[PBEsol] Zr₂Si in I4/mcm, no. 140, V_Zr-V_Si divacancy (remark: not checked against measurements; its lowest form is 2 × Si vacancy plus Si on Zr's site): pair binding energy for 2 × Si vacancy and Si on Zr's site (> 0 is attractive) = 1.76 eV